Simulation summary

[r2SCAN ΔSCF on r2SCAN+rVV10 geometries] hydroxylated monoclinic HfO2(-111), with 2.3 terminal OH and 2.3 bridging OH per nm², surface O atom (bonded to 2 Hf, and to Al of the adsorbate; 0.7 Å below the adsorbate-free surface's top heavy atom) beside the adsorbed product of the step O-AlMe(OiPr)* + H2O → O-Al(OH)(OiPr)* + CH4 (earlier: AlMe2(OiPr) monomer binds at O-H and loses Me as CH4), coverage 0.76 per nm² (remark: its lab check passed, but had no case like this; the product may have lower forms): core-level O 1s binding energy (from the vacuum level of the adsorbate-free surface, calibrated to one measured line) = 535.26 eV, core-level O 1s binding-energy shift (relative to the substrate's own line) = 0.06 eV, initial-state part of the O 1s shift (relative to the substrate's own line) = -0.51 eV, final-state (screening) part of the O 1s shift (relative to the substrate's own line) = 0.57 eV